Computed values

Q: What does rVV10 give for the tin gold fluoride SnAu2F8 (P-1, No. 2)?
A: The bulk modulus is 30 GPa.

Q: What does DFT (PBEsol) give for Br_Te (6-fold site) in Sn2Sb2STe4 (P-3m1, No. 164) (1 in 16)?
A: The calculated gap between filled and empty levels is 0.000 eV.

Task: estimate the DFT (PBEsol) result for the calcium chromium fluoride CaCrF6 (R-3, No. 148).
Answer: density of states within about 0.4 eV of the Fermi level 0.513 states/eV per atom, spin polarisation near the Fermi level 100 % and largest spin moment on one atom 1.688 μB

Q: What does hybrid DFT (HSE06) give for Pd_Pt in intermetallic SrPtAl6 (P4/mmm, No. 123) (1 in 4)?
A: The substitution energy is 0.82 eV.